Calculated properties

formula; space group; system; theory; remark; result
ScBi₂FeO₆; R3; neutral Fe antisite on the Bi site (Fe_Bi) (site 2 of 2), 30-atom cell, from the pure elements; r²SCAN; "not the ground state; doubtful: it includes the strain energy of another functional's geometry"; defect formation enthalpy ΔHf 0.52 eV
GST-124; R3m; 2D form, 2 layers; r²SCAN; doubtful; electron affinity 4.12 eV